First-principles data

the aqueous equilibrium [Co(C2H6O7P2)(H2O)4]⁺ ⇌ [Co(C2H5O7P2)(H2O)3] + H2O + H⁺ (ligand, in any protonation state: 1-hydroxyethane-1,1-diphosphonate) was studied in ωB97M-V/SMD//B3LYP-D4 with no outer waters and a literature proton hydration energy (remark: this method missed its lab check; the method's mean absolute error on like measurements is 4.1 log units; a ligand is largely a radical, so the oxidation state is only formal), where its pK_a at 25 °C equals -4.9 and its standard Gibbs free energy of reaction at 25 °C equals -28.1 kJ mol⁻¹.
the addition of H$_2$O to [Ta(C$_4$H$_3$O$_6$)(OH)$_3$]⁻ with loss of H⁺ to form [Ta(C$_4$H$_3$O$_6$)(OH)$_4$]²⁻ in aqueous media (ligand, in any protonation state: L-tartrate) was studied in ωB97M-V/SMD//B3LYP-D4 with 12 explicit outer waters (remark: this method missed its lab check; the method's mean absolute error on like measurements is 1.6 log units), where its pK_a at 25 °C equals 7.8 and its standard Gibbs free energy of reaction at 25 °C equals 44.8 kJ mol⁻¹.
Within ωB97M-V/SMD//B3LYP-D4 with no outer waters and a literature proton hydration energy, the aqueous equilibrium [Sn(C6H5N3)(H2O)3]²⁺ ⇌ [Sn(C6H5N3)(OH)(H2O)2]⁺ + H⁺ (ligand, in any protonation state: benzotriazole) (remark: this method missed its lab check; the method's mean absolute error on like measurements is 4.1 log units) is found to have a pK_a at 25 °C of -0.1 and a standard Gibbs free energy of reaction at 25 °C of -0.8 kJ mol⁻¹.
the proton dissociation step [Pd(C$_2$H$_7$NO)(H$_2$O)$_2$]^2+ <=> [Pd(C$_2$H$_6$NO)(H$_2$O)$_2$]^+ + H^+ in water (ligand, in any protonation state: ethanolamine) was studied in ωB97M-V/SMD//B3LYP-D4 with 12 explicit outer waters plus a DLPNO-CCSD(T) correction found without them (remark: the same calculation in ωB97M-V/SMD missed its lab check; the method's mean absolute error on like measurements is 1.9 log units), where its pK_a at 25 °C equals -0.6.
Within PBE0-D3(BJ)/SMD//B3LYP-D4 with no outer waters and a literature proton hydration energy, the aqueous equilibrium [WO2(C2H4NO2)(C2H5NO2)(OH)] ⇌ [WO3(C2H4NO2)(C2H5NO2)]⁻ + H⁺ (ligand, in any protonation state: glycinate) (remark: the same calculation in ωB97M-V/SMD missed its lab check; the method's mean absolute error on like measurements is 4.1 log units) is found to have a pK_a at 25 °C of 6.1.
Within r2SCAN-D4/SMD//B3LYP-D4 with no outer waters and a literature proton hydration energy, the reaction [B(C$_6$H$_6$O$_7$)(OH)(H$_2$O)](aq) ⇌ [B(C$_6$H$_5$O$_7$)(OH)]⁻(aq) + H$_2$O + H⁺(aq) (ligand, in any protonation state: citrate) (remark: the same calculation in ωB97M-V/SMD missed its lab check; the method's mean absolute error on like measurements is 4.0 log units) is found to have a pK_a at 25 °C of -4.0.
the ionization equilibrium [Fe(C$_6$H$_5$O$_7$)(H$_2$O)$_3$]⁻ ⇌ H⁺ + [Fe(C$_6$H$_5$O$_7$)(OH)(H$_2$O)$_2$]²⁻ in water (ligand, in any protonation state: citrate) was studied in r2SCAN-D4/SMD//B3LYP-D4 with no outer waters and a literature proton hydration energy (remark: the same calculation in ωB97M-V/SMD missed its lab check; the method's mean absolute error on like measurements is 4.0 log units), where its pK_a at 25 °C equals 11.0.
the aqueous equilibrium [Au(C2H7NO)(H2O)]⁺ ⇌ [Au(C2H7NO)(OH)] + H⁺ (ligand, in any protonation state: ethanolamine) was studied in ωB97M-V/C-PCM//B3LYP-D4 with no outer waters and a literature proton hydration energy (remark: the same calculation in ωB97M-V/SMD missed its lab check), where its pK_a at 25 °C equals 2.5.
Within ωB97M-V/SMD//B3LYP-D4 with no outer waters and a literature proton hydration energy, the reaction [Sr(C$_3$H$_2$O$_4$)(H$_2$O)$_7$](aq) ⇌ [Sr(C$_3$H$_2$O$_4$)(OH)(H$_2$O)$_5$]⁻(aq) + H$_2$O + H⁺(aq) (ligand, in any protonation state: malonate) (remark: this method missed its lab check; the method's mean absolute error on like measurements is 4.1 log units) is found to have a pK_a at 25 °C of 18.2 and a standard Gibbs free energy of reaction at 25 °C of 103.8 kJ mol⁻¹.